DFT results

Compound	Space group	Case	Method	Computed direct band gap [eV]
Sr2HfZrO6	Pmm2	cell parameters taken from Sr2HfTiO6	DFT (LDA)	3.689